Calculated properties

CuFe2Hf3 (P4/mmm), (110)-oriented surface, 8.7 Å thick film | DFT-r2SCAN | surface energy per unit area 2.14 J/m2
scheelite-type strontium molybdate(VI) (I4_1/a), As_Mo, 1 of 4 replaced | PBEsol+U | total magnetization of the cell 1 μB | highest spin magnetic moment among all atomic sites 0.170 μB